Calculated properties

Formula	Space group	Theory	Result	lab value
CrF2	P21/c	B3LYP	spin moment of Cr 3.13 μB	ordered moment 3.96 μB (for Cr, 4.2 K)
MoSi2-type Hf$_2$Cu	-	r2SCAN	formation energy -0.16 eV per atom	-